## bare GaN(0001)-2×2 surface with Ga adatoms, reaction NH2N(CH3)2(g) → NH2* + N(CH3)2* (dissociative adsorption; NH2 goes to the Ga rest atom and N(CH3)2 to the Ga adatom) at an adatom and the nearest rest atom (bare Ga and bare Ga), 1.05 nm² surface cell
r2SCAN+rVV10 results
d(N–Ga) in the product (shorter of the two new bonds): 1.85 Å
length of the longer of the two newly formed N–Ga bonds in the product: 1.95 Å

## beta-Si3N4, pair made of Si-site Ge and Si-site P, net magnetization 1 μB (q = -2), 0 μB (q = -3)
DD-r2SCAN results
remark: it has rearranged away from the named sites; one charge is never the lowest (negative U); the pair isn't bound at some charges; such values missed their lab check
vertical photoluminescence energy for electron capture at charge -2: 0.32 eV
Franck-Condon photoionization energy for electron release from charge -3: 3.06 eV
vertical transition energy for radiative hole capture, initial charge state -3: 3.89 eV
E_abs for hole photoemission to the valence band from q = -2 (vertical): 6.63 eV

## W (Im-3m), Ni on W's site next to a vacancy of W, in the lowest form on its migration path
RPBE results
remark: the same calculation in PBEsol missed its lab check
relaxation volume: -9.3 Å^3

## surface step Ir(acac)(CO)2* → Ir(CO)2* + acac* on the iridium (211) surface predosed with 7.7 O per nm², 1.82 nm² cell, acac: acetylacetonate
harmonic transition-state theory on r2SCAN+rVV10//rev-vdW-DF2 results
remark: the same calculation in rev-vdW-DF2 missed its lab check on clean surfaces' barriers; may be too fast, as any rise to the separated fragments isn't counted
log10 γ (reaction probability per gas-phase collision with the surface, no blocking by the layer, 300 °C): 0.0

## alpha-Al2O3 (No. 167), Al-site Sn, net magnetization 1 μB (q = 0), 0 μB (q = -1)
HISS results
remark: one charge is never the lowest (negative U); such values missed their lab check
vertical photoluminescence energy for electron capture at charge 0: 1.26 eV
Franck-Condon photoionization energy for electron release from charge -1: 4.62 eV
vertical transition energy for radiative hole capture, initial charge state -1: 4.82 eV
E_abs for hole photoemission to the valence band from q = 0 (vertical): 8.19 eV

## 4H-SiC (P63mc), P on Si's site next to a vacancy of C, on the hexagonal site of Si and the quasi-cubic site of C, net spin 0 μB at charge +3 and 1 μB at charge +2, in a metastable form at charge +2
DD-r2SCAN + one-dimensional multiphonon theory with HSE06 coupling results
remark: the pair isn't bound at some charges; the repulsion is overstated; such values missed their lab check badly, and real capture can be far faster
direct multiphonon hole capture cross-section at 300 K, charge state +2: 3e-19 cm²

## AlN(10-10) surface without adsorbates, reaction WF6 → WF5* + F* (dissociative adsorption), 0.93 nm² surface cell
r2SCAN+rVV10 results
remark: not checked against measurements
reactant adsorption energy (negative if bound): -4.04 eV

## gas-phase dissociative ionization e⁻ + BCl3(PMe3) → BCl2(PMe3)⁺ + Cl + 2 e⁻
CCSD(T)//ωB97X-D3(BJ) results
remark: not checked against measurements
thermochemical threshold E_th(0 K): 10.02 eV

## [Ru(C2H4NO2)2(H2O)2](aq), octahedral, singlet, ligand bound by 2 amine N and 2 carboxyl O; ligand, in any protonation state: glycinate
ωB97M-V/SMD//B3LYP-D4 with no outer waters results
min. WBO(Ru–N_amine): 0.38
max. Wiberg bond order Ru···N (ligand amine): 0.43
min. WBI, Ru–O(ligand carboxyl): 0.30
greatest Wiberg BO of any Ru–O(carboxy) bond: 0.36
lowest Ru–OH2 Wiberg bond index: 0.22
WBI_max(Ru–OH₂): 0.24

## ordered Hf0.5Zr0.5O2 (No. 7), pair made of Hf-site Sc and Hf-site W, polar orthorhombic phase, Hf and Zr in alternate (001) planes, charge 0, spin 1/2, about C1 symmetry, nucleus: Zr with 7 O at 2.03 to 2.27 Å, 3.41 Å from the atom with the most spin
HSE results
remark: not checked against measurements
quadrupolar coupling constant of ⁹¹Zr: -25.2 MHz
asymmetry of the EFG tensor: 0.79

## Cl on O's site in amorphous In-Ga oxide (In:Ga = 1:1)
HSE results
remark: a learned potential made the glass; not checked against measurements; the sites that gave a value needn't be typical
standard deviation over sites of the Fermi level, counted upwards from the conduction band minimum, at which the ion takes two electrons and parts into a neutral O vacancy and a distant ion (charge +1): 0.38 eV

## glassy Ga2O3, O atom (neighbours Ga at 1.76 Å (which has 4 O), Ga at 1.78 Å (4 O)), quenched structure 5, no defects
LAK ΔSCF on r2SCAN geometries results
remark: not checked against measurements; a learned potential made the glass
ΔBE(O 1s) relative to the O mean in the defect-free film: -1.03 eV

## amorphous In-Ga-Zn oxide (In:Ga:Zn = 1:4:1), Zn atom (neighbours O at 1.94, 2.02, 2.03 and 2.04 Å; nearest metal In at 3.03 Å; 2.08 Å from the defect) at an O vacancy holding one H (charge 0; as H on metal; the missing O was bonded to 2 Ga and 1 Zn; nearest metals Ga at 1.8 Å, Ga at 1.9 Å, Zn at 2.1 Å, Zn at 3.5 Å and In at 3.7 Å)
LAK on r2SCAN geometries results
remark: a learned potential made the glass; it may ionize in a larger cell; this form is never the stable one in HSE06
atomic s spin population ρ_s in the PAW sphere: 0.005 electrons
on-site p spin magnetisation within the PAW radius: 0.008 electrons
d-orbital spin population in the atom's PAW sphere: 0.011 electrons

## the gas-phase dissociation SnCl4(PH3) → SnCl3(PH3) + Cl
CCSD(T)//ωB97X-D3(BJ) results
remark: not checked against measurements
bond strength (BDE, 0 K): 3.50 eV

## adsorbate-free Cu(100) surface, ordered monolayer of the thiol C11H22S (R-SH → RS* + ½ H2, R = undec-10-enyl), 5.26 molecules per square nanometre, with 2 in the computational cell
BEEF-vdW on rev-vdW-DF2 geometries results
remark: not checked against measurements; without the metal adatoms that real thiolates bind
ΔE_rxn per molecule (vs uncoated surface + gas, negative if favourable): -1.56 eV

## gaseous Zn(OSiMe3), name: (trimethylsiloxo)zinc
binary-encounter-Bethe (BEB) theory on G0W0 levels//ωB97X-D3(BJ) results
remark: not checked against measurements
electron impact energy at maximum σ_ion: 75 eV

## In2O3:P (Ia-3, 6.25% of In sites, [P] = 1.9×10²¹ cm⁻³), dopants: neutral and periodic, site neighbors: 6 O, lattice: undoped r2SCAN, site symmetry: 2, SOC: off
TASK on r2SCAN geometries results
remark: not checked against measurements; the host is distorted throughout the cell; one dopant per cell can't show mixed charge states
free-electron-to-donor ratio n/N_D: 2

## monoclinic ZrO2, pair made of O-site C and Zr-site La, defect charge +3, O site with CN = 3, C1 point symmetry
HSE06 at r2SCAN's lattice results
remark: the structure may be metastable in r2SCAN
mean separation of the defect's carbon atom from 2 neighbouring oxygen atoms: 1.300 Å

## hydroxylated w-ZnO(0001) with a bridging OH coverage of 5.6 nm⁻², In atom (in C2H6InO; bonded to O and C, and to 2 O of the surface) of the adsorbed product of the step O-InEt2* + H2O → O-InEt(OH)* + C2H6 (earlier: InEt3 binds at O-H and loses Et as C2H6), coverage = 0.92/nm2
HSE06 ΔSCF on r2SCAN+rVV10 geometries results
remark: its lab check passed, but had no case like this; the slab has an unscreened polarization field; the slab's own field lowers the top's lines by roughly 0.2 eV against the substrate's; its calibration, in a metal, may not carry over; the product may have lower forms
In 3d5/2 binding energy (referenced to the vacuum level of the adsorbate-free surface, calibrated to one measured line): 447.80 eV

## a-In–Ga–Zn–O with cation ratio In:Ga:Zn = 2:1:3, O atom (bonded to 1 In and 3 Zn; to 1 In and 2 Zn without the defect; 2.96 Å from the defect) at interstitial H (charge -1; as a hydroxyl; nearest metals Zn at 2.3 Å, Zn at 2.3 Å, Zn at 2.5 Å, Zn at 2.6 Å and Zn at 2.8 Å)
r²SCAN results
remark: not checked against measurements; a learned potential made the glass; metals trap two of the electrons, and in HSE06 such forms are almost never as stable as charge +1; includes a lasting rearrangement of the glass; without the cell's charged background, about 0.2 eV higher per unit of positive charge; with the core hole its sign may differ
initial-state O 1s binding energy relative to the average for oxygen in the defect-free film: -0.33 eV
initial-state oxygen 1s core-electron binding energy minus that of the same atom without the defect: 0.42 eV

## the gas-phase protolysis SiH(CH3)2(N(CH3)2) + H2 → SiH2(CH3)(N(CH3)2) + CH4
r2SCAN-D4//ωB97X-D3(BJ) results
remark: the same calculation in ωB97M-V missed its lab check on activation energies
enthalpy of the singlet transition state relative to the separated reactants at 298 K: 251.4 kJ mol⁻¹

## a-In–Ga–Zn–O with cation ratio In:Ga:Zn = 1:1:2, In atom (neighbours O at 2.02, 2.05, 2.12 and 2.15 Å; nearest metal Zn at 3.14 Å; 3.97 Å from the defect) at an O vacancy with one H 2.2 Å away (charge 0; as H on metal; the missing O was bonded to 2 Ga and 1 Zn; the metals nearest to the vacant site are Ga at 1.9 Å, Zn at 2.5 Å, Ga at 2.7 Å, Zn at 3.1 Å and Zn at 3.2 Å)
LAK on r2SCAN geometries results
remark: a learned potential made the glass; this form is never the stable one in HSE06
atomic s spin population ρ_s in the PAW sphere: 0.001 electrons
on-site p spin magnetisation within the PAW radius: 0.001 electrons
d-orbital spin population in the atom's PAW sphere: 0.000 electrons

## ZrSi2 (No. 63), unsupported (110) film with a thickness of 0.84 nm, made, 14-layer slab, Si-terminated on both sides, outermost Si–Si interlayer spacing 0.37 Å before relaxation
PBEsol + non-self-consistent spin-orbit coupling on rescaled r2SCAN geometries results
electronic density of states at the Fermi energy, N(E_F): 0.403 states/(eV atom)

## clean C(100)-(2×1) surface of diamond, with symmetric dimers, after uptake of 11.9 Cl atoms/nm², removal of one surface atom as CCl4(g), 1.01 nm² surface cell
rev-vdW-DF2//r2SCAN+rVV10 results
remark: not checked against measurements; an upper bound; its electronic state is in doubt; r2SCAN+rVV10's magnetism here may be an artefact
energy of removal at the most favourable site found, using surface ligands where any are needed: 2.69 eV

## bare zinc-blende ZnS(110), etch step CHF3(g) → CHF2 (on 1 S) + F (on 1 Zn) (CHF3 breaking its C-F bond), 1.22 nm² cell
HSE06-D3(BJ)//r2SCAN+rVV10 results
remark: not checked against measurements
forward activation barrier starting from the adsorbed reactant: 1.88 eV
energy of the TS referenced to the separated reactants: 1.59 eV
barrier height for the reverse reaction: 1.10 eV
highest overall barrier between any state and a later state on the energy profile: 1.88 eV

## a-In–Ga–Zn–O with cation ratio In:Ga:Zn = 2:1:1, Ga atom (bonded to 4 O; 2.52 Å from the defect) at an O vacancy holding one H (charge -1; as H on metal; the missing O was bonded to 3 In and 1 Zn; nearest metals In at 1.8 Å, In at 2.1 Å, Zn at 2.2 Å, In at 2.3 Å and Ga at 3.2 Å)
r²SCAN results
remark: not checked against measurements; a learned potential made the glass; it may ionize in a larger cell; metals trap two of the electrons, and in HSE06 such forms are almost never as stable as charge +1; without the cell's charged background, about 0.2 eV higher per unit of positive charge; with the core hole its sign may differ
initial-state Ga 1s binding energy relative to the average for gallium in the defect-free film: 0.00 eV
initial-state gallium 1s core-electron binding energy minus that of the same atom without the defect: 0.01 eV

## reactant complex of the gas-phase reaction Mo(MeCp)(CO)(NO) + Si(OH)3(Si(OH)3) → Mo(Si(OH)3)2(MeCp)(CO)(NO), singlet; second reactant: a molecular model of an oxygen vacancy, which is an Si-Si bond; surface modeled: silica
PBE0-D3(BJ)//ωB97X-D3(BJ) results
remark: not checked against measurements
enthalpy at 298 K with respect to the infinitely separated reactants: -136.0 kJ mol⁻¹

## ordered Ga0.25Al0.75P (No. 215), Ga-site Nb, atomically ordered alloy
r²SCAN results
remark: the spin is unsure
number of unpaired electrons in the +2 charge state: 0.0
number of unpaired electrons in the +1 charge state: 1
number of unpaired electrons in the 0 charge state: 2
local magnetic moment on the Nb atom in charge state +1, within its PAW sphere: 0.71 μB
local magnetic moment on the Nb atom in charge state 0, within its PAW sphere: 1.32 μB

## N on Si's site near the interface of pseudomorphic Si0.75Ge0.25 on Si(001), 3.7 Å into the Si from interface 1, at a site bonded to 4 Si, Fermi level at the VBM of Si0.75Ge0.25, against N2 molecules and Si
r²SCAN results
remark: one site in one model; not checked against measurements
defect formation energy E_f for q = +1: 1.54 eV
defect formation energy E_f for q = 0: 1.44 eV
defect formation energy E_f for q = -1: 1.85 eV

## bare tetragonal W2N(001), of the β-Mo2N type, ordered monolayer of the thiol C10H5F17S (R-SH → RS* + ½ H2, R = 1H,1H,2H,2H-perfluorodecyl), 2.73 molecules per square nanometre, with 1 in the computational cell
r2SCAN+rVV10 on rev-vdW-DF2 geometries results
remark: not checked against measurements; the uncoated surface has a lower, rebuilt form
ΔE_rxn per molecule (vs uncoated surface + gas, negative if favourable): -3.21 eV

## adsorbate-free Pt(111) surface, ordered monolayer of the carboxylic acid C11H5F17O2 (R-COOH → RCOO* + ½ H2, R = 1H,1H,2H,2H-perfluorodecyl), 3.75 molecules per square nanometre, with 1 in the computational cell
optB88-vdW on rev-vdW-DF2 geometries results
remark: not checked against measurements
ΔE_rxn per molecule (vs uncoated surface + gas, negative if favourable): -1.44 eV

## reaction ScCp3* → ScCp2* + (Cp)* on Al/Sc-terminated Al3Sc(111) precovered with 6.9 H per nm², surface cell area 2.03 nm²
harmonic transition-state theory on r2SCAN+rVV10//rev-vdW-DF2 results
remark: the same calculation in rev-vdW-DF2 missed its lab check on clean surfaces' barriers; the surface itself rearranges; the search may have missed a lower arrangement of the layer; any barrier to entering the layer is left out; only an estimate, as no saddle converged; may be too fast, as any rise to the separated fragments isn't counted
log10 γ (reaction probability per gas-phase collision with the surface, no blocking by the layer, 300 °C): -0.3